Simulation summary

Q: What does r2SCAN on HSE06 geometries give for titanium substituting for hafnium (Ti_{Hf}) in monoclinic HfO₂ (charge state -1, total spin 1/2, approximate point group C1)?
A: The total spin-up minus spin-down population of the Hf atoms is 0.03 electrons, the total spin-up minus spin-down population of the O atoms is 0.08 electrons and the total spin-up minus spin-down population of the Ti atoms is 0.88 electrons.

Q: What does DFT-r2SCAN give for carbon substituting for silicon (C_{Si}) in β-Si₃N₄ in P6₃/m, #176 (charge +1, Cs symmetry, local vibrational mode: the 2nd highest of 2)?
A: The ¹²C→¹³C isotope shift of the harmonic frequency for the defect's C atom is -27.2 cm^-1.

Task: estimate the LAK ΔSCF on r2SCAN geometries result for a Ga atom (with a share of the trapped electrons; neighbours O at 1.88, 1.89 and 1.90 Å; nearest metal Ga at 2.60 Å; 1.56 Å from the defect) at an O vacancy (charge 0; the missing O was bonded to 2 Ga and 1 Zn; nearest metals Ga at 1.6 Å, Ga at 1.6 Å, Zn at 2.0 Å, Zn at 3.8 Å and In at 3.8 Å) in a-InGaZnO₄ (remark: not checked against measurements; a learned potential made the glass).
Answer: Ga 2p binding energy relative to the average for gallium in the defect-free film 0.07 eV

Task: estimate the ωB97M(2)//PBE0-D3(BJ) result for the gas-phase reaction Ti(C5Me5)H(OMe)2 → Ti(C5Me5)(OMe) + MeOH (remark: not checked against measurements).
Answer: ΔH_rxn at 298 K 259.7 kJ mol⁻¹

Q: What does DFT (LDA) give for Pca2₁ HfO₂ with an uncompensated oxygen-vacancy concentration of 1.56% of the O sublattice ((001) film, ε_biaxial = -2%, Hf₃₂O₆₃ per cell, monodomain, long axis ∥ x_1, P (vs. fluorite) along +x_3) (remark: not checked against measurements)?
A: The C11 is 484 GPa, the C22 is 418 GPa, the C33 is 424 GPa, the C23 is 157 GPa, the C13 is 159 GPa and the C12 is 219 GPa.

Task: estimate the HSE06 on r2SCAN geometries result for an O atom (bonded to 1 In, 1 Ga and 2 Zn; 2.72 Å from the defect) at interstitial H (charge +1; as a hydroxyl; nearest metals Zn at 2.4 Å, Ga at 2.4 Å, Ga at 2.5 Å, Ga at 2.5 Å and Zn at 2.6 Å) in amorphous In-Ga-Zn-O (In:Ga:Zn = 1:3:6) (remark: such values missed their lab check; a learned potential made the glass; includes a lasting rearrangement of the glass).
Answer: ¹⁷O NMR quadrupolar coupling parameter C_Q 2.33 MHz

Task: estimate the r2SCAN+rVV10 result for wurtzite AlN with Zn on 4.17% of the cation sites and Si on 4.17% of the cation sites (stress-free, one quasi-random Al44Zn2Si2N48 cell, uniform polarization reversal through the layered hexagonal structure) (remark: this method missed its lab check; real films switch at far lower fields).
Answer: E_c,int from the path's maximum slope, forward direction 33.8 MV/cm and intrinsic coercive field from max. dE/dP along the path, backward switching 34.1 MV/cm

Task: estimate the PBE0-D3(BJ)//ωB97X-D3(BJ) result for the gas-phase reaction e + IrOBr₄ → IrBr₄ + O⁺ + 2e (remark: not checked against measurements; a ground state's spin is unsure).
Answer: reaction threshold energy from thermochemistry at 0 K 16.85 eV

Task: estimate the DFT-HSE06 result for monoclinic (P21/c) ZrO2 with Y on 12.5% of the cation sites and compensating vacancies on 3.12% of the O sites, with the dopants filling adjacent cation planes in turn, normal to the polar phase's a axis (stress-free, Zr28Y4O62 cell).
Answer: mean static relative permittivity at constant strain 18.8, orientationally averaged ε_∞ 4.36, ε_min^S (static, smallest principal value) 16.0, intermediate principal static κ at fixed strain 19.4 and largest principal static dielectric constant at fixed strain 20.8

Task: estimate the r2SCAN+rVV10 result for the etch step (*O)SiF3 + H2O(g) → *OH + SiF3(OH)(g) (H2O breaking the last Si-O back bond; once the site has reacted with 1 HF) on a-SiO₂, surface OH number density = 4.1 per nm² (initial bond lengths at one Si site: Si–F 1.56, 1.57, 1.57 Å, Si–O 1.59 Å, cell area 1.45 nm²) (remark: one patch of a glass that a learned potential made; one site of one small amorphous model; the surface is metastable, as it has a lower form).
Answer: Bader charge of the reacting Si atom at the transition state 3.38 e and Bader charge of the reacting H atom at the transition state 0.66 e

Task: estimate the r2SCAN molecular dynamics result for one impact of a neutral 5 eV Cl atom on Cl/Si(100)-(2×1) (two Cl per dimer, one on each atom) (incident along the normal, aimed at a point 0.1 Å from the highest Si atom, on a line that passes 0.75 Å from Cl 1.9 Å above the top and 0.10 Å from Si at the top, slab at 0 K, depths below the host's highest atom, negative above it) (remark: one trajectory, not a mean).
Answer: projectile depth d(t = 1.3 fs) -5.57 Å, projectile depth d(t = 13.1 fs) -4.94 Å, projectile depth d(t = 24.9 fs) -4.31 Å, projectile depth d(t = 37.4 fs) -3.69 Å, projectile depth d(t = 44.2 fs) -3.44 Å and projectile depth d(t = 60 fs) -3.17 Å

Task: estimate the PBEsol ΔSCF on r2SCAN+rVV10 geometries result for a surface Ru atom (bonded to 9 Ru, and to W of the adsorbate; 0.1 Å above the adsorbate-free surface's top heavy atom) beside the adsorbed product of the step WCl5 → WCl4* + Cl* on bare Ru(0001) (coverage 0.99 per nm²) (remark: its lab check passed, but had no case like this; the product may have lower forms).
Answer: Ru 3d5/2 XPS peak position on a Fermi-referenced binding-energy scale calibrated with one measured line 279.88 eV and Ru 3d5/2 binding energy shift relative to the substrate peak -0.11 eV

Q: What does transition-state theory on r2SCAN+rVV10 give for the reaction Al(iBu)3 → C12H26Al* + H* (by C-H scission; Al(iBu)3 = triisobutylaluminium) on bare (110) face of tungsten (1.48 nm² supercell, gas pressure 10 Pa) (remark: this method missed its lab check on sticking probabilities; with estimated vibrations)?
A: The Arrhenius activation energy of the reaction from the adsorbed state at 250 °C is 0.37 eV, the log10 of the prefactor of the reaction from the adsorbed state in s⁻¹ at 250 °C is 13.5, the log10 of the first-order rate constant for reaction of the adsorbed species, in s⁻¹, at 250 °C is 10.0, the log10(k_rev/s⁻¹) at 250 °C is -1.5 and the log10 of the fraction of impinging molecules that react at 250 °C is 0.0.

Q: What does HSE06 on r2SCAN+rVV10 geometries give for N in place of O at the 180° domain wall on (010) in polar orthorhombic (Pca21) ZrO2 (with the tetragonal pattern reversed and the polar layers in register, which is locally Pbca, charge -1, defect at (0.25, 0.75, 0.25) of the non-polar parent's cell, 3-fold O site, one defect per 54 Å² of wall, wall moving with oxygen crossing the cation plane) (remark: not checked against measurements)?
A: The domain-wall propagation barrier in the absence of the defect, at equal wall area is 0.768 eV.

Task: estimate the vdW-DF2 result for BCl₃ adsorbed on the clean Mo(110) surface (coverage 0.89 per nm², reacted: split into BCl (on Mo) and 2 × Cl (on Mo), 2 B-Cl bonds opened) (remark: the same calculation in r2SCAN+rVV10 missed its lab check; other products may be lower).
Answer: ΔE_ads, reactive, from the gas phase (exothermic < 0) -3.45 eV

Task: estimate the r2SCAN-D4//ωB97X-D3(BJ) result for the dipolar dissociation (DD) channel e⁻ + Si(SH)₄ → [SH]⁻ + [Si(SH)₃]⁺ + e⁻ (gas phase) (remark: not checked against measurements).
Answer: reaction threshold energy from thermochemistry at 0 K 8.07 eV